DFT results

N vacancy in the near-interface region of a SiO2/Si3N4 heterostructure, a-Si3N4 side, 6.2 Å from interface 2, site with 3 Si nearest neighbors
functional: TASK
remark: one site in one model; the same calculation in HSE06 missed its lab check
(0/-1) charge transition level above the a-Si3N4 VBM: 2.60 eV
(-1/-3) charge transition level above the a-Si3N4 VBM: 2.81 eV